Computed values

atomic P on the Pd(111) surface (1.7 P atoms/nm², most stable site) was studied in BEEF-vdW on rescaled rev-vdW-DF2 geometries (remark: the same calculation in rev-vdW-DF2 missed its lab check on pure metals), where its adsorption energy for PH₃(g) + * → P* + 3/2 H₂(g) (negative if exothermic) equals -1.72 eV.
an extra W atom in amorphous GeS2 (mean over cells' lowest sites) was studied in DFT (r2SCAN) (remark: not checked against measurements; a learned potential made the glass; the guest binds to a flaw of the glass in some cells), where its (2+/0) CTL above the VBM equals 0.08 eV.
the gas-phase silylation RuF5 + SiHCl3 → Ru(SiCl3)F4 + HF was studied in PBE0-D3(BJ)//ωB97X-D3(BJ) (remark: not checked against measurements; a species has a lower, rearranged form), where its ΔH_rxn at 298 K equals -150.1 kJ mol⁻¹.
An ordered monolayer of the carboxylic acid C12H24O3 (R-COOH → RCOO* + ½ H2, R = 11-hydroxyundecyl) on pristine (111) facet of Ag was studied in BEEF-vdW on rev-vdW-DF2 geometries (remark: this kind of calculation missed its lab check), where its optimal packing density among 3.97, 4.63 and 5.56 (lowest energy per molecule) equals 4.63 molecules/nm².
a regular Si-O bond near the interface of HfO2/nitrided SiO2 on Si(001) (1.4 Å into the amorphous SiO2 from interface 2, the first interface of SiO2 with HfO2, total charge 0, reaction: Si-O + H2 → Si-H + H-O) was studied in DFT (r2SCAN) (remark: one path at one site in one model; an end point may not be fully relaxed; the path dips below its start; the reactants have a lower arrangement; only H's modes are counted, with one too many at the saddle; not checked against measurements), where its zero-point energy of the transition state minus that of the reactant state, with hydrogen equals 0.080 eV, its ZPE correction to the forward barrier (D) equals 0.056 eV, its ΔZPE‡_rev (H) equals -0.099 eV, its zero-point vibrational energy correction to the reverse activation barrier, deuterium isotope equals -0.070 eV, its zero-point energy correction to the reaction energy, with hydrogen equals 0.179 eV and its ΔE_ZPE (reaction, D) equals 0.127 eV.
The etch step (*O)SiCl3 + HCl(g) → *OH + SiCl4(g) (HCl breaking the last Si-O back bond; once the site has reacted with 1 HCl) on α-quartz SiO₂(0001) slab at a geminal hydroxyl coverage of 9.7 OH/nm² (1.44 nm² cell) was studied in r2SCAN+rVV10 (remark: not checked against measurements), where its binding energy of the reactant to the surface (negative if bound) equals -0.38 eV, its ΔE (separated reactants → separated products) equals 0.09 eV, its energy of the adsorbed products relative to the separated reactants equals -0.45 eV and its desorption energy of the gas-phase product equals 0.54 eV.
Si-site Au complexed with H in the vicinity of the Si(001)–Si₄O₅N₂ interface (3.4 Å into the Si from interface 1) was studied in DFT (r2SCAN) (remark: one site in one model; shallow levels aren't counted), where its stable charge state at the Si VBM equals 0.00 e and its stable charge state at the Si CBM equals -1 e.
the reaction Si₃H₈* → SiH₃SiH₂SiH₂* + H* on Ru/Si-terminated CsCl-type RuSi(110) with 2.1 trimethylenemethane (tmm) per nm² preadsorbed (0.97 nm² cell, tmm: trimethylenemethane) was studied in harmonic transition-state theory on rev-vdW-DF2 (remark: this method missed its lab check on clean surfaces' barriers; the surface itself rearranges; an adsorbate has partly split), where its log10 of the reverse rate coefficient in s⁻¹ per surface site at 300 °C, for unit coverages of the reacting species equals -0.1.
Within LAK on r2SCAN geometries, a Ga atom (with a share of the trapped electrons; neighbours O at 1.88, 1.94, 2.11 and 2.24 Å; nearest metal Ga at 2.46 Å; 1.87 Å from the defect) at an O vacancy (charge 0; the missing O was bonded to 3 Ga; nearest metals Ga at 1.5 Å, Ga at 1.9 Å, Ga at 2.2 Å, Ga at 3.1 Å and Zn at 3.4 Å) in a-Ga-Zn-O (cation ratio Ga:Zn = 2:1) (remark: such values missed their lab check; a learned potential made the glass; includes a lasting rearrangement of the glass) is found to have a ⁷¹Ga NMR quadrupolar coupling parameter C_Q of 24.2 MHz and a quadrupolar asymmetry parameter η_Q of 0.70.
Within hybrid DFT (HSE06), interstitial C near the interface of SiO₂ on the polar faces of 4H-SiC (2.1 Å into the amorphous SiO2 from interface 1, the Si face, (0001), of 4H-SiC against SiO2, bonded to 1 O at charge +2, bonded to 1 H + 1 O + 1 Si at charge -1) (remark: one site in one model; its rebonding leaves an atom further out short of a bond; the defect moves or rebonds away from this site; its depth differs with its charge; this method missed its lab check) is found to have a defect effective U parameter centered on charge state +1 of -1.23 eV.
one HCl molecule on free-standing monolayer h-BN with a triangular 16-atom hole (ten B and six N) whose 12 rim atoms are replaced by O (the relaxed defect's two sides differ, and one is called the upper) was studied in RPBE-D3(0) on r2SCAN+rVV10 geometries (remark: r2SCAN+rVV10 missed its lab check on the few such cases measured), where its energy of the upper-side physisorbed state relative to the separated gas and sheet, negative if bound equals -0.310 eV.
Within HSE06 + transition-state theory with r2SCAN prefactors, interstitial H in amorphous In-W oxide (In:W = 5:1) (165-atom sample no. 1) (remark: a learned potential made the glass; the activation energy is too high, to judge by measurements on In-Ga-Zn oxides) is found to have an activation energy E_a for diffusion of the defect with charge +1 between 100 and 400 °C of 1.31 eV and a base-10 logarithm of the diffusivity prefactor D_0 in cm²/s in the +1 charge state, 100–400 °C of -1.3.
A Hf atom (bonded to 4 Cl, and to 2 N of the surface) of intact adsorbed HfCl4 on GaN(10-10) surface with every topmost Ga capped by one NH₂ and every topmost N by one H (coverage 1.01 per nm²) was studied in PBEsol ΔSCF on r2SCAN+rVV10 geometries (remark: its lab check passed, but had no case like this; its calibration, in a metal, may not carry over; less sure for a transition metal in a compound), where its Hf 4f7/2 BE (vs. E_vac of the adsorbate-free surface, one-point calibration to experiment) equals 20.68 eV.
Within ωB97M-V//r2SCAN+rVV10, the reaction Al* + 3 F* + CH3COOH(g) → Al vacancy + AlF2(CH3COO)(g) + HF(g) at a top Al atom (originally bonded to 6 F) on 6-coordinate surface site on α-AlF₃(01-12) (1.92 nm² cell) (remark: r2SCAN+rVV10 missed its lab check on which materials etch) is found to have an overall energy of reaction per atom etched of 5.04 eV.
gaseous AsH(OiPr)2 (name: diisopropoxyarsine) was studied in binary-encounter-Bethe (BEB) theory on Hartree-Fock orbitals with an ωB97M-V threshold (remark: this method missed its lab check), where its maximum total EI cross section equals 22.0 Å².
the reaction CH3OH* + I* → CH3O* + HI* on Mo(321) precovered with 5.4 I per nm² (1.11 nm² cell) was studied in harmonic transition-state theory on r2SCAN+rVV10//rev-vdW-DF2 (remark: the same calculation in rev-vdW-DF2 missed its lab check on clean surfaces' barriers), where its common logarithm of the rate constant of the forward reaction in s⁻¹ per site, at 200 °C and unit coverages equals 7.9, its common logarithm of the rate constant of the forward reaction in s⁻¹ per site, at 300 °C and unit coverages equals 8.8, its common logarithm of the rate constant of the forward reaction in s⁻¹ per site, at 400 °C and unit coverages equals 9.4 and its log10 of the reverse rate coefficient in s⁻¹ per surface site at 300 °C, for unit coverages of the reacting species equals 9.5.
Y-doped wurtzite AlN with Y on 8.33% of cation sites ((0001) film at +1% biaxial strain, one quasi-random Al44Y4N48 cell, uniform polarization reversal through the layered hexagonal structure) was studied in r2SCAN+rVV10, where its P_s along c (ΔP/2) equals 121.8 μC/cm2, its mean anion shift relative to the cation sublattice equals 1.117 Å and its path-averaged dynamical charge of the anion equals -3.00 e.
Within optB88-vdW//rev-vdW-DF2, AlF₃/Rh(100) (remark: the same calculation in rev-vdW-DF2 missed its lab check) is found to have an adsorption energy, with more negative values meaning stronger binding of -1.40 eV and a formation energy relative to Al(s), HF(g) and H₂(g) of -5.46 eV.
Within harmonic transition-state theory on optB88-vdW//rev-vdW-DF2, the reaction Al(CH3CH(CH2)CH3)2* + ZrCpCl3* → Al(CH3CH(CH2)CH3)2Cl* + ZrCpCl2* on Al-terminated D023-ZrAl3(110) (remark: the same calculation in rev-vdW-DF2 missed its lab check on barriers; only an estimate, as no saddle converged) is found to have a common logarithm of the rate constant of the forward reaction in s⁻¹ per site, at 200 °C and unit coverages of 9.4, a common logarithm of the rate constant of the forward reaction in s⁻¹ per site, at 300 °C and unit coverages of 9.9, a common logarithm of the rate constant of the forward reaction in s⁻¹ per site, at 400 °C and unit coverages of 10.3 and a log10 of the reverse rate coefficient in s⁻¹ per surface site at 300 °C, for unit coverages of the reacting species of 7.0.
Within DD-RSH-CAM, Re_Al in monoclinic Al₇BN₈ [Cm] (an ordered alloy, on the 4b site with 4 N neighbours at a mean 1.90 Å) (remark: spin-orbit coupling matters here, and is left out; less sure for a partly filled d or f shell) is found to have a (1+/0) CTL above the VBM of 3.61 eV, a (1+/0) CTL below the CBM of 2.28 eV, a (0/1-) CTL above the VBM of 3.89 eV, a (0/1-) CTL below the CBM of 2.00 eV, a (1-/2-) CTL above the VBM of 4.88 eV and a (1-/2-) CTL below the CBM of 1.02 eV.
Within DD-r2SCAN, Moᵢ in corundum (alumina) (net spin 3 μB at charge +3 and 2 μB at charge +2) (remark: the same atoms are lower as another defect; such values missed their lab check) is found to have a photon energy of vertical emission on electron capture at charge +3, if radiative of 4.64 eV, a vertical optical ionization energy, electron to the conduction band, initial charge state +2 of 7.55 eV, an E_em for hole capture at q = +2 (vertical, if radiative) of 2.60 eV and a Franck-Condon photoionization energy for hole release from charge +3 of 5.51 eV.
Within TASK, W on Ga's site with added H near the interface of amorphous Al2O3 on β-Ga2O3(-201) (0.3 Å into the β-Ga2O3 from interface 1) (remark: one site in one model; shallow levels aren't counted; the passivant doesn't stay bonded at the defect; includes a wider rearrangement of the stack; its depth differs with its charge) is found to have a thermodynamically stable charge state with Fermi level at the valence band edge of β-Ga₂O₃ of 4 e and an equilibrium charge state for E_F at E_C of β-Ga₂O₃ of -3 e.
gaseous Ti(NEt2)4 (name: tetrakis(diethylamido)titanium) was studied in ωB97M-V//ωB97X-D3(BJ) (remark: not checked against measurements), where its VIE equals 7.18 eV, its adiabatic ionisation energy equals 6.64 eV, its adiabatic electron affinity (EA_a) equals 0.70 eV and its anion vertical electron detachment energy (VEDE) equals 1.16 eV.
Within DFT (r2SCAN), the recoil ejection of N from the surface of (111)-oriented copper with 18.2 × 10¹⁴ nitrogen atoms/cm² added to its bare surface (kick along the outward normal to the N atom, which has 4 N-Cu bonds to the surface and is outermost, 0.66 nm² cell at 0 K) (remark: this method missed its lab check on differences between elements' cohesive energies) is found to have a ΔE for removal of neutral N to infinity (all atoms frozen) of 5.59 eV.
Within hybrid DFT (HSE06), extra N atom at an interstitial site near the SiO₂/Si₃N₄ interface (1.3 Å into the amorphous Si3N4 from interface 1, bonded to 1 N + 1 Si at charge +1, bonded to 1 N + 2 Si at charge -1) (remark: one site in one model; this method missed its lab check; includes rebonding) is found to have a vertical charge transition level above the VBM of amorphous Si₃N₄ (charge 0 → -1) of 3.98 eV, a structural relaxation energy after vertical charging, q = 0 to q = -1 of 1.29 eV, a vertical charge transition level above the VBM of amorphous Si₃N₄ (charge -1 → 0) of 1.00 eV, a structural relaxation energy after vertical charging, q = -1 to q = 0 of 1.69 eV and an offset ΔQ of the potential energy minima in the configuration coordinate diagram, 0/-1 of 3.3 amu^½ Å.
Within DFT (r2SCAN), a Ga atom (bonded to 4 O; 2.61 Å from the defect) at interstitial H (charge -1; as a hydroxyl; nearest metals In at 2.5 Å, In at 2.6 Å, Ga at 2.6 Å, In at 2.6 Å and In at 2.8 Å) in amorphous In-Ga-Zn oxide (In:Ga:Zn = 3:2:1) (remark: such values missed their lab check; a learned potential made the glass; it may ionize in a larger cell; metals trap two of the electrons, and in HSE06 such forms are almost never as stable as charge +1) is found to have a ⁷¹Ga NMR quadrupolar coupling parameter C_Q of 17.6 MHz and a quadrupolar asymmetry parameter η_Q of 0.58.
Within r2SCAN+rVV10 with HSE06 band edges + a hydrogenic model with r2SCAN's band mass, Kᵢ in tellurium-I (in the growth that favours it most, with chemical potentials relative to the elements of -2.17 eV for K) (remark: an unsure finite-size correction; a lower state may be missing; not converged with the cell's size; not checked against measurements) is found to have an E_form at the VBM (q = 0) of 2.20 eV.
Within DFT (r2SCAN), O interstitial in low-density amorphous InGaZnO₄ (5.24 g/cm³) (at a site where it rests at charge 0 as a peroxide ion, with O bonded to Ga at 1.93 Å, Zn at 2.25 Å, In at 2.48 Å, and O bonded to Zn at 2.11 Å, In at 2.15 Å, Zn at 2.38 Å) (remark: a learned potential made the glass; not checked against measurements, and a related check on crystals missed; one site in one model; includes a lasting rearrangement of the glass) is found to have a (0/2-) CTL above the VBM of 0.44 eV.
Within PBEsol on HSE06 geometries, W on Hf's site next to a vacancy of Zr in HfZrO4 [Pc] (polar orthorhombic phase, Hf and Zr in alternate (001) planes, charge -3, spin 1/2, about C1 symmetry, nucleus: Zr with 7 O at 2.03 to 2.26 Å, 3.75 Å from the atom with the most spin) is found to have an atomic spin population (Voronoi partitioning) of 0.015 electrons.
Within DFT (r2SCAN), an O atom (bonded to 4 Zn; 3.51 Å from the defect) at an O vacancy holding one H (charge +1; as H on metal; the missing O was bonded to 3 Zn; nearest metals Zn at 1.7 Å, Zn at 1.8 Å, Zn at 2.7 Å, Zn at 2.9 Å and Zn at 3.2 Å) in a-In-Zn-O (cation ratio In:Zn = 1:2) (remark: not checked against measurements; a learned potential made the glass; without the cell's charged background, about 0.2 eV higher per unit of positive charge; with the core hole its sign may differ) is found to have an O 1s BE shift (initial state only) vs. mean O BE of the defect-free film of -0.33 eV and an initial-state oxygen 1s core-electron binding energy minus that of the same atom without the defect of -0.23 eV.
An N atom (bonded to 3 Si at 1.68 to 1.72 Å; 3.4 Å from the defect's centre; 3.8 Å into the amorphous Si3N4 from the other interface) at interstitial H (charge +1; 4.2 Å into the amorphous Si3N4 from the interface) in a stack of Si₃N₄/Si(001) interface was studied in r2SCAN ΔSCF on HSE06 geometries (remark: atoms' shifts narrowly missed their lab check; one small model of the interface), where its change in the same atom's N 1s binding energy on introducing the defect equals 0.88 eV.
Within RPBE on r2SCAN geometries, vacancy-assisted manganese migration in tetragonal niobium trialuminide [I4/mmm] (on Al's site, paired with a vacancy of Al) (remark: not checked against measurements; activation energies built on it missed their lab check) is found to have an in-plane migration barrier, (001) plane of 1.14 eV, an E_m (3D), upper bound of 1.35 eV and a highest saddle-point energy for solute jumps, relative to the most stable solute–vacancy pair of 1.14 eV.